GGA-PBE run on rhombohedral lithium selenogallate in R3m, rhombohedral, (11-20) surface plane, film 10.1 angstroms in thickness finished: ionization potential (IP) = 5.6 eV
PBE+D3 run on Ga3AlO6 in R3 finished: formation energy from the elements = -2.2 eV/atom